DFT (r2SCAN) gives Al2B4As3PSb2 in Cm (+3% uniaxial strain along [010]) a cell volume per atom of 18 A^3/atom.